Calculated properties

optB88-vdW//rev-vdW-DF2 gives the reaction Rh(acac)(cod)(g) → Rh(s) + cod(g) + 4/5 Hacac(g) + 3/10 C2H2(g) + 2/5 CO(g) (Hacac: acetylacetone (enol), acac: acetylacetonate, cod: 1,5-cyclooctadiene) (remark: this method missed its lab check, putting depositions too far uphill) an electronic energy change of the reaction, ΔE of 1.35 eV, a ΔG at 200 °C with each gas at 1 bar of -0.08 eV, a ΔG at 300 °C with each gas at 1 bar of -0.35 eV and a ΔG at 400 °C with each gas at 1 bar of -0.62 eV.
optB88-vdW//rev-vdW-DF2 gives the reaction Ir(C2H4)2Cp(g) + 11/4 O3(g) → Ir(s) + 3/4 CpH(g) + 2 C2H4(g) + 5/4 CO2(g) + 11/4 O2(g) + 1/4 H2O(g) (remark: this method missed its lab check, putting depositions too far uphill) an electronic energy change of the reaction, ΔE of -9.61 eV, a ΔG at 200 °C with each gas at 1 bar of -12.04 eV, a ΔG at 300 °C with each gas at 1 bar of -12.53 eV and a ΔG at 400 °C with each gas at 1 bar of -13.01 eV.
rev-vdW-DF2 gives the reaction NiCp(NO)(g) + 5/2 H2(g) → Ni(s) + 5/2 C2H4(g) + NO(g) (remark: this method missed its lab check, putting depositions too far uphill) an electronic energy change of the reaction, ΔE of 0.91 eV, a ΔG at 200 °C with each gas at 1 bar of 0.76 eV, a ΔG at 300 °C with each gas at 1 bar of 0.67 eV and a ΔG at 400 °C with each gas at 1 bar of 0.59 eV.
optB88-vdW//rev-vdW-DF2 predicts that the reaction Sc(acac)3(g) + SiH4(g) → ScSi(s) + 9/2 C2H2(g) + 6 CO(g) + 8 H2(g) (acac: acetylacetonate) (remark: this method missed its lab check, putting depositions too far uphill) has an electronic energy change of the reaction, ΔE of 24.47 eV, a ΔG at 200 °C with each gas at 1 bar of 10.95 eV, a ΔG at 300 °C with each gas at 1 bar of 8.58 eV and a ΔG at 400 °C with each gas at 1 bar of 6.20 eV.
RPBE//rev-vdW-DF2 predicts that the reaction 6 Cu(s) + O3(g) → 3 Cu2O(s) (remark: not checked against measurements) has an electronic energy change of the reaction, ΔE of -4.46 eV, a ΔG at 200 °C with each gas at 1 bar of -3.70 eV, a ΔG at 300 °C with each gas at 1 bar of -3.56 eV and a ΔG at 400 °C with each gas at 1 bar of -3.41 eV.
rev-vdW-DF2 gives the reaction 3 HfN(s) + NH3(g) → Hf3N4(s) + 3/2 H2(g) (remark: not checked against measurements) an electronic energy change of the reaction, ΔE of -0.07 eV, a ΔG at 200 °C with each gas at 1 bar of -0.45 eV, a ΔG at 300 °C with each gas at 1 bar of -0.47 eV and a ΔG at 400 °C with each gas at 1 bar of -0.50 eV.
rev-vdW-DF2 gives the reaction RuCp2(g) → Ru(s) + 5 C2H2(g) (remark: this method missed its lab check, putting depositions too far uphill) an electronic energy change of the reaction, ΔE of 10.57 eV, a ΔG at 200 °C with each gas at 1 bar of 6.75 eV, a ΔG at 300 °C with each gas at 1 bar of 6.04 eV and a ΔG at 400 °C with each gas at 1 bar of 5.32 eV.
RPBE//rev-vdW-DF2 gives the reaction Ru(EtCp)2(g) + Al(C2H5)3(g) → RuAl(s) + 7/2 CH3CCH(g) + 19/4 C2H4(g) (remark: this method missed its lab check, putting depositions too far uphill) an electronic energy change of the reaction, ΔE of 6.69 eV, a ΔG at 200 °C with each gas at 1 bar of 1.16 eV, a ΔG at 300 °C with each gas at 1 bar of 0.12 eV and a ΔG at 400 °C with each gas at 1 bar of -0.90 eV.
rev-vdW-DF2 gives the reaction Cu(hfac)(cod)(g) + 11/4 O2(g) → Cu(s) + cod(g) + 5/4 CF4(g) + 15/4 CO2(g) + HF(g) (cod: 1,5-cyclooctadiene, hfac: hexafluoroacetylacetonate) (remark: this method missed its lab check, putting depositions too far uphill) an electronic energy change of the reaction, ΔE of -12.53 eV, a ΔG at 200 °C with each gas at 1 bar of -14.83 eV, a ΔG at 300 °C with each gas at 1 bar of -15.29 eV and a ΔG at 400 °C with each gas at 1 bar of -15.75 eV.
r²SCAN+rVV10//rev-vdW-DF2 predicts that the reaction Ti(N(CH3)2)3Cp(g) + 1/2 Si2H6(g) → TiSi(s) + 3 CH3NCH2(g) + 5/2 C2H4(g) + 1/2 H2(g) (remark: this method missed its lab check, putting depositions too far uphill) has an electronic energy change of the reaction, ΔE of 4.45 eV, a ΔG at 200 °C with each gas at 1 bar of 0.86 eV, a ΔG at 300 °C with each gas at 1 bar of 0.17 eV and a ΔG at 400 °C with each gas at 1 bar of -0.52 eV.
RPBE//rev-vdW-DF2 gives the reaction 7 AlH3(N(CH3)3)(g) + ZrF4(g) → ZrAl3(s) + 4 AlH2F(g) + 7 N(CH3)3(g) + 13/2 H2(g) (remark: this method missed its lab check, putting depositions too far uphill) an electronic energy change of the reaction, ΔE of 1.44 eV, a ΔG at 200 °C with each gas at 1 bar of -5.01 eV, a ΔG at 300 °C with each gas at 1 bar of -6.23 eV and a ΔG at 400 °C with each gas at 1 bar of -7.45 eV.
rev-vdW-DF2 gives the reaction Co(acac)2(g) + 0.6735 SiH(CH3)3(g) → Co(s) + 0.6735 Si(CH3)3(OC(CH3)(CHC(CH3)(O)))(g) + 0.9388 CHCCHCO(g) + 6/7 CO2(g) + 2.02 CH4(g) (acac: acetylacetonate) (remark: this method missed its lab check, putting depositions too far uphill) an electronic energy change of the reaction, ΔE of 1.76 eV, a ΔG at 200 °C with each gas at 1 bar of -0.69 eV, a ΔG at 300 °C with each gas at 1 bar of -1.16 eV and a ΔG at 400 °C with each gas at 1 bar of -1.62 eV.
r²SCAN+rVV10//rev-vdW-DF2 predicts that the reaction 2 MoOCl4(g) + 3 H2(g) → Mo(s) + MoO2Cl2(g) + 6 HCl(g) (remark: this method missed its lab check, putting depositions too far uphill) has an electronic energy change of the reaction, ΔE of 1.06 eV, a ΔG at 200 °C with each gas at 1 bar of -0.45 eV, a ΔG at 300 °C with each gas at 1 bar of -0.77 eV and a ΔG at 400 °C with each gas at 1 bar of -1.07 eV.
rev-vdW-DF2 gives the reaction 5 Mo(CO)6(g) + 3/2 Si2Cl6(g) + 9/2 H2(g) → Mo5Si3(s) + 30 CO(g) + 9 HCl(g) (remark: this method missed its lab check, putting depositions too far uphill) an electronic energy change of the reaction, ΔE of 28.85 eV, a ΔG at 200 °C with each gas at 1 bar of 7.91 eV, a ΔG at 300 °C with each gas at 1 bar of 3.89 eV and a ΔG at 400 °C with each gas at 1 bar of -0.06 eV.
RPBE//rev-vdW-DF2 gives the reaction WOF4(g) + 3/2 N2H4(g) → W(s) + 3/2 N2(g) + H2O(g) + 4 HF(g) (remark: this method missed its lab check, putting depositions too far uphill) an electronic energy change of the reaction, ΔE of 1.47 eV, a ΔG at 200 °C with each gas at 1 bar of -1.45 eV, a ΔG at 300 °C with each gas at 1 bar of -2.00 eV and a ΔG at 400 °C with each gas at 1 bar of -2.55 eV.
optB88-vdW//rev-vdW-DF2 predicts that the reaction HfI4(g) + 7/3 SiH3CH3(g) → HfSi(s) + 4/3 SiI3CH3(g) + 3 H2(g) + CH4(g) (remark: this method missed its lab check, putting depositions too far uphill) has an electronic energy change of the reaction, ΔE of 0.34 eV, a ΔG at 200 °C with each gas at 1 bar of -0.49 eV, a ΔG at 300 °C with each gas at 1 bar of -0.65 eV and a ΔG at 400 °C with each gas at 1 bar of -0.82 eV.
r²SCAN+rVV10//rev-vdW-DF2 gives the reaction Mo((CH3)3CN)2(N(CH3)2)2(g) + 2 SiH3N(CH3)2(g) → MoSi2(s) + 2 CH3C(CH2)CH3(g) + 4 CH3NCH2(g) + 6 H2(g) + N2(g) (remark: this method missed its lab check, putting depositions too far uphill) an electronic energy change of the reaction, ΔE of 5.80 eV, a ΔG at 200 °C with each gas at 1 bar of -1.88 eV, a ΔG at 300 °C with each gas at 1 bar of -3.23 eV and a ΔG at 400 °C with each gas at 1 bar of -4.58 eV.
r²SCAN+rVV10//rev-vdW-DF2 predicts that the reaction Cu(hfac)(cod)(g) + 2 Al(CH3CH(CH2)CH3)3(g) → CuAl2(s) + cod(g) + 3/5 CF2CCHCCF(g) + 11/10 CH3CH(CH3)CH3(g) + 49/10 CH3C(CH2)CH3(g) + 2 CO(g) + 21/5 HF(g) (cod: 1,5-cyclooctadiene, hfac: hexafluoroacetylacetonate) (remark: this method missed its lab check, putting depositions too far uphill) has an electronic energy change of the reaction, ΔE of 6.43 eV, a ΔG at 200 °C with each gas at 1 bar of -2.47 eV, a ΔG at 300 °C with each gas at 1 bar of -4.18 eV and a ΔG at 400 °C with each gas at 1 bar of -5.89 eV.
RPBE//rev-vdW-DF2 predicts that the reaction 2 MoCl5(g) + 10/3 (CH3)2NNH2(g) → Mo2N(s) + 10/3 CH3NCH2(g) + 7/6 N2(g) + 10 HCl(g) (remark: this method missed its lab check, putting depositions too far uphill) has an electronic energy change of the reaction, ΔE of 1.24 eV, a ΔG at 200 °C with each gas at 1 bar of -6.19 eV, a ΔG at 300 °C with each gas at 1 bar of -7.46 eV and a ΔG at 400 °C with each gas at 1 bar of -8.74 eV.
rev-vdW-DF2 predicts that the reaction NiCp(NO)(g) + SiCl4(g) + 5 H2(g) → NiSi(s) + CpH(g) + 4 HCl(g) + NH3(g) + H2O(g) (remark: this method missed its lab check, putting depositions too far uphill) has an electronic energy change of the reaction, ΔE of -1.24 eV, a ΔG at 200 °C with each gas at 1 bar of -1.15 eV, a ΔG at 300 °C with each gas at 1 bar of -1.24 eV and a ΔG at 400 °C with each gas at 1 bar of -1.32 eV.
RPBE//rev-vdW-DF2 gives the reaction 5 TiCpCl3(g) + 21 SiH3Cl(g) → Ti5Si3(s) + 5 CpH(g) + 18 SiH2Cl2(g) + 11 H2(g) (remark: this method missed its lab check, putting depositions too far uphill) an electronic energy change of the reaction, ΔE of 4.68 eV, a ΔG at 200 °C with each gas at 1 bar of 0.28 eV, a ΔG at 300 °C with each gas at 1 bar of -0.60 eV and a ΔG at 400 °C with each gas at 1 bar of -1.47 eV.
rev-vdW-DF2 predicts that the reaction Ti(CH3CH(CH3)O)4(g) + 2 SiH3CH3(g) → TiSi2(s) + 4 CH3C(CH3)O(g) + 4 H2(g) + 2 CH4(g) (remark: this method missed its lab check, putting depositions too far uphill) has an electronic energy change of the reaction, ΔE of 4.66 eV, a ΔG at 200 °C with each gas at 1 bar of -0.64 eV, a ΔG at 300 °C with each gas at 1 bar of -1.60 eV and a ΔG at 400 °C with each gas at 1 bar of -2.56 eV.
optB88-vdW//rev-vdW-DF2 predicts that the reaction 23 Mo2N(s) + Mo(C6H6)2(g) → 12 Mo2C(s) + 23 MoN(s) + 6 H2(g) (remark: this method missed its lab check, putting depositions too far uphill) has an electronic energy change of the reaction, ΔE of -8.41 eV, a ΔG at 200 °C with each gas at 1 bar of -11.26 eV, a ΔG at 300 °C with each gas at 1 bar of -11.56 eV and a ΔG at 400 °C with each gas at 1 bar of -11.85 eV.
r²SCAN+rVV10//rev-vdW-DF2 predicts that the reaction Pt(CH3)2(cod)(g) + CH3CH(CH3)OH(g) → Pt(s) + CH3C(CH3)O(g) + 5 C2H2(g) + 5 H2(g) (cod: 1,5-cyclooctadiene) (remark: this method missed its lab check, putting depositions too far uphill) has an electronic energy change of the reaction, ΔE of 14.37 eV, a ΔG at 200 °C with each gas at 1 bar of 6.41 eV, a ΔG at 300 °C with each gas at 1 bar of 5.06 eV and a ΔG at 400 °C with each gas at 1 bar of 3.70 eV.
rev-vdW-DF2 gives the reaction of 5 Ti(C6H6)2, 2 Si2Cl6 and 6 H2, all gaseous, to give solid Ti5Si4 plus 10 C6H6 and 12 HCl in the gas phase (remark: this method missed its lab check, putting depositions too far uphill) an electronic energy change of the reaction, ΔE of 2.06 eV, a ΔG at 200 °C with each gas at 1 bar of -4.02 eV, a ΔG at 300 °C with each gas at 1 bar of -5.29 eV and a ΔG at 400 °C with each gas at 1 bar of -6.54 eV.
r²SCAN+rVV10//rev-vdW-DF2 gives the reaction 4/5 Ti5Si3(s) + TiCl4(g) → 3/5 Ti5Si4(s) + 2 TiCl2(s) (remark: this method missed its lab check, putting depositions too far uphill) an electronic energy change of the reaction, ΔE of -1.61 eV, a ΔG at 200 °C with each gas at 1 bar of -0.40 eV, a ΔG at 300 °C with each gas at 1 bar of -0.16 eV and a ΔG at 400 °C with each gas at 1 bar of 0.07 eV.
rev-vdW-DF2 predicts that the reaction Ni(acac)2(g) → Ni(s) + 9/2 C(s) + 2 CO2(g) + 7/2 CH4(g) (acac: acetylacetonate) (remark: this method missed its lab check, putting depositions too far uphill) has an electronic energy change of the reaction, ΔE of -2.75 eV, a ΔG at 200 °C with each gas at 1 bar of -5.83 eV, a ΔG at 300 °C with each gas at 1 bar of -6.41 eV and a ΔG at 400 °C with each gas at 1 bar of -6.97 eV.
RPBE//rev-vdW-DF2 gives the reaction ZrI4(g) + 4 SiH2Cl2(g) → ZrSi2(s) + 2 SiI2(g) + 8 HCl(g) (remark: this method missed its lab check, putting depositions too far uphill) an electronic energy change of the reaction, ΔE of 8.81 eV, a ΔG at 200 °C with each gas at 1 bar of 5.50 eV, a ΔG at 300 °C with each gas at 1 bar of 4.86 eV and a ΔG at 400 °C with each gas at 1 bar of 4.22 eV.
RPBE//rev-vdW-DF2 predicts that the reaction Co(tmeda)Cl2(g) + 3 Al(C2H5)3(g) → CoAl(s) + 2 AlCl(g) + 11 C2H4(g) + 2 HCN(g) + 15/2 H2(g) (tmeda: tetramethylethylenediamine) (remark: this method missed its lab check, putting depositions too far uphill) has an electronic energy change of the reaction, ΔE of 11.10 eV, a ΔG at 200 °C with each gas at 1 bar of -3.37 eV, a ΔG at 300 °C with each gas at 1 bar of -5.89 eV and a ΔG at 400 °C with each gas at 1 bar of -8.40 eV.
rev-vdW-DF2 predicts that the reaction 1.085 W(s) + O3(g) → 0.06383 W17O47(s) (remark: not checked against measurements) has an electronic energy change of the reaction, ΔE of -10.59 eV, a ΔG at 200 °C with each gas at 1 bar of -9.59 eV, a ΔG at 300 °C with each gas at 1 bar of -9.39 eV and a ΔG at 400 °C with each gas at 1 bar of -9.20 eV.
RPBE//rev-vdW-DF2 gives the reaction Ti(N(CH3)2)3Cp(g) + N2H4(g) → TiN(s) + CpH(g) + HN(CH3)2(g) + 2 CH3NCH2(g) + 1/2 H2(g) + NH3(g) (remark: this method missed its lab check, putting depositions too far uphill) an electronic energy change of the reaction, ΔE of -0.74 eV, a ΔG at 200 °C with each gas at 1 bar of -3.64 eV, a ΔG at 300 °C with each gas at 1 bar of -4.17 eV and a ΔG at 400 °C with each gas at 1 bar of -4.69 eV.
r²SCAN+rVV10//rev-vdW-DF2 predicts that the reaction 2 NiCp(NO)(g) + 3 Al(CH3)3(g) + 21/2 H2(g) → Ni2Al3(s) + 2 CpH(g) + 9 CH4(g) + 2 NH3(g) + 2 H2O(g) (remark: this method missed its lab check, putting depositions too far uphill) has an electronic energy change of the reaction, ΔE of -16.94 eV, a ΔG at 200 °C with each gas at 1 bar of -14.35 eV, a ΔG at 300 °C with each gas at 1 bar of -14.18 eV and a ΔG at 400 °C with each gas at 1 bar of -13.96 eV.